First-principles data

PtCo<sub>2</sub>Rh<sub>3</sub>Al<sub>6</sub> (Cmmm)
functional: r2SCAN
remark: doubtful: it includes the strain energy of another functional's geometry
mixing energy relative to PtCo<sub>5</sub>Al<sub>6</sub> and PtRh<sub>5</sub>Al<sub>6</sub> in the Cmmm structure: 0.818 meV/atom

PtCo<sub>3</sub>Rh<sub>2</sub>Al<sub>6</sub> (Amm2)
functional: HISS
remark: doubtful: it includes the strain energy of another functional's geometry
mixing energy relative to PtCo<sub>5</sub>Al<sub>6</sub> and PtRh<sub>5</sub>Al<sub>6</sub> in the Cmmm structure: -61.23 meV/atom

PtCoRh4Al6 (Amm2)
functional: r2SCAN
remark: doubtful: it includes the strain energy of another functional's geometry
mixing energy relative to PtCo<sub>5</sub>Al<sub>6</sub> and PtRh<sub>5</sub>Al<sub>6</sub> in the Cmmm structure: 15.34 meV/atom